Simulation summary

crystal; system; theory; remark; effective correlation energy U [eV]
O_i in a-In-Zn-O (In:Zn = 1:1); at a site where it rests at charge 0 as a peroxide ion, with O bonded to Zn at 1.99 Å, Zn at 2.16 Å, In at 2.21 Å, and O bonded to Zn at 2.12 Å, Zn at 2.19 Å, In at 2.30 Å; HISS; "a learned potential made the glass; not checked against measurements, and a related check on crystals missed; a single hole may be bound too weakly; one site in one model"; -0.63
oxygen interstitial (O_i) in a-InGaZnO₄ quenched at a rate of 270 K/ps; at a site where it rests at charge 0 as a peroxide ion, with O bonded to Ga at 2.05 Å, and O bonded to Zn at 1.98 Å, In at 2.28 Å, In at 2.29 Å; HSE06; "a learned potential made the glass; not checked against measurements, and a related check on crystals missed; a single hole may be bound too weakly; one site in one model; includes a lasting rearrangement of the glass; a lower form of another sort isn't counted"; -0.71